Calculated properties

α-quartz silicon(IV) oxide, (Ge_Si + H_i) complex, charge 0, spin 1/2, about C1 symmetry, nucleus: O with 1 Si at 1.62 Å and 1 Ge at 1.80 Å, 1.8 Å from the atom with the most spin by HSE06 hybrid DFT (remark: this charge is never the stable one) -> isotropic ¹⁷O hyperfine coupling a -57.7 MHz, axial ¹⁷O hyperfine coupling b (A∥ = a + 2b) -19.2 MHz, quadrupole coupling eQVzz/h of ¹⁷O -5.32 MHz, field-gradient asymmetry η 0.74, net spin on the atom (in its Voronoi cell) 0.109 electrons, net s spin on the atom (in its PAW sphere) 0.007 electrons